Computed values

compound, symmetry, system, theory, surface energy [J/m²]
Cs3ZnBr5, I4/mcm, (110) surface, r2SCAN+rVV10, 0.24